Calculated properties

- shorted metal-ferroelectric-metal structure of Pca2_1 HfO₂(001) with W(110) as top and bottom electrodes, 8 cation planes thick, bcc W strained to fit the film, abrupt single-domain model, polarization counted from cubic fluorite, with 1 O removed for each outermost cation at its top interface, polarized toward the top interface, planes counted from the interface that the polarization points away from: r2SCAN+rVV10 (remark: not checked against measurements) mean QTAIM charge of the cations in cation plane 1 2.42 e, mean QTAIM charge of the cations in cation plane 2 2.66 e, mean QTAIM charge of the cations in cation plane 3 2.66 e, mean QTAIM charge of the cations in cation plane 4 2.66 e, mean QTAIM charge of the cations in cation plane 5 2.66 e, mean QTAIM charge of the cations in cation plane 6 2.65 e
- zinc-blende ZnS (F4̄3m, #216), B interstitial (Bᵢ): r²SCAN r_min(B–S), charge state q = +3 1.83 Å, r_min(B–S), charge state q = +1 1.65 Å, r_min(B–S), charge state q = 0 1.72 Å, r_min(B–S), charge state q = -1 1.78 Å
- interstitial H near the interface of amorphous SiO2 on monolayer MoS2, 0.4 Å into the monolayer MoS2 from interface 2, bonded to 1 O at charge +1, bonded to 1 S at charge -1, Fermi level at the VBM of monolayer MoS2, against H2 molecules: r2SCAN+rVV10 (remark: one site in one model; its depth differs with its charge; not checked against measurements) E_f (q = +1) 0.23 eV
- adsorbate-free β-phase Ga₂O₃(010), ordered monolayer of the amine C6H7N (R-NH2 → RNH2*, R = phenyl), 3-molecule cell, 4.37 molecules/nm²: optB88-vdW on rev-vdW-DF2 geometries (remark: this kind of calculation missed its lab check; such changes were mostly too negative) work function shift relative to the uncoated surface, from the vacuum potential step in the absence of band bending -2.18 eV
- pristine GaAs(110), etch step (*AsH)(*Br)2GaBr → the surface without it + GaBr3(g) (GaBr3 leaving; once the site has reacted with 3 HBr), in-plane cell area of 1.35 nm²: r2SCAN+rVV10 post-reaction outward dipole of the simulation cell minus that of the pre-reaction surface (any gas-phase product excluded) 0.33 e Å
- the gas-phase abstraction Ta((CH3)3CN)(N(CH3)2)3 + OH → Ta(CH3C(CH2)(CH3)N)(N(CH3)2)3 + H2O: transition-state theory with Eckart tunneling on ωB97M-V//ωB97X-D3(BJ) (remark: not checked against measurements; overstated, as the saddle lies below the reactants; the pair may be trapped as a complex) log10 k_HPL at 100 °C (k in cm³/molecule/s) -12.4, log10 k_HPL at 200 °C (k in cm³/molecule/s) -12.5, log10 k_HPL at 300 °C (k in cm³/molecule/s) -12.6, log10 k_HPL at 400 °C (k in cm³/molecule/s) -12.6
- non-crystalline In–Ga–Zn oxide with [In]:[Ga]:[Zn] = 3:1:1, O atom (bonded to 3 In and 1 Zn; 3.55 Å from the defect) at interstitial H (charge +1; as a hydroxyl; nearest metals Ga at 2.4 Å, Zn at 2.4 Å, Zn at 2.7 Å, In at 3.0 Å and In at 3.2 Å): LAK on r2SCAN geometries (remark: such values missed their lab check; a learned potential made the glass) C_Q(¹⁷O) 3.08 MHz
- zinc-blende BP (F4̄3m, #216), Mn interstitial (Mnᵢ), Δμ_i = 0 for all elements, relative to the elemental phases: rev-vdW-DF2 with HSE06 band edges (remark: a lower state may be missing; not checked against measurements) formation energy for E_F in the middle of the band gap 3.54 eV, most stable charge state with the Fermi level at midgap 1 e
- amorphous InGaZnO₄ with 6.9 OH/nm², band of the bend of OH bonded to Ga and In (the higher in wavenumber of 2 such; one mode per cell) at the reacting site before the step O-MoO2Cl* + H2O → O-MoO2(OH)* + HCl (earlier: MoO2Cl2 binds at O-H and loses Cl as HCl), simulation cell of 1.2 nm²: GGA-PBEsol (remark: not checked against measurements; one small patch, and a learned potential made the glass; rough, from few k-points) in-plane infrared intensity I_x + I_y per cell 110 km/mol
- CH₃CH(ads) → CH₂CH(ads) + H(ads) on Ti₅Si₃(0001) with mixed Si/Ti termination: rev-vdW-DF2 (remark: this method missed its lab check; the program warned about an electronic state) forward activation barrier from the adsorbed reactant 0.82 eV
- reaction CH* → C* + H* on Co/Si-terminated CoSi(100) precovered with 15.4 Si per nm², A = 1.17 nm²: optB88-vdW//rev-vdW-DF2 (remark: the same calculation in rev-vdW-DF2 missed its lab check on clean surfaces' barriers; the surface itself rearranges; the layer rearranges into a higher form than its reference, and a lower one may exist) activation energy of the reverse reaction from the separately adsorbed products 1.56 eV
- bulk GaAs (F-43m) in which 3.12% of the arsenic sites are occupied by chlorine (impurity density 6.9×10²⁰ cm⁻³), periodic doping, neutral dopants in a C_2v configuration, cell held at the pristine r2SCAN size and shape, no spin-orbit interaction: HSE06 on r2SCAN geometries (remark: not checked against measurements) calculated undoped host band gap 1.304 eV
- HfZrO4 (Pc), N on O's site, polar orthorhombic phase, Hf and Zr in alternate (001) planes, charge +2, at a 3-fold site of O, C1 symmetry: HSE06 at r2SCAN's lattice d(N–O) at the defect 1.377 Å
- gaseous SnH2(OMe2), name: (dimethyl ether)dihydridotin: binary-encounter-Bethe (BEB) theory on G0W0 levels//ωB97X-D3(BJ) (remark: this method missed its lab check) maximum of the total ionization cross section σ_ion(E) for electron collisions 13.5 Å²
- beta-Si₃N₄, substitutional Nb on the Si site (Nb_Si), charge state 0, total spin 1/2, point group approx. Cs: r2SCAN on HSE06 geometries total spin-up minus spin-down population of the N atoms 0.20 electrons, total spin-up minus spin-down population of the Nb atoms 0.69 electrons, total spin-up minus spin-down population of the Si atoms 0.10 electrons
- gaseous iPrCp, name: isopropylcyclopentadienyl radical: binary-encounter-Bethe (BEB) theory on G0W0 levels//ωB97X-D3(BJ) (remark: not checked against measurements) total cross section for ionization by electron impact at 70 eV 20.8 Å², total cross section for ionization by electron impact at 100 eV 20.1 Å², total cross section for ionization by electron impact at 200 eV 15.7 Å², total cross section for ionization by electron impact at 500 eV 9.14 Å², total cross section for ionization by electron impact at 1000 eV 5.52 Å²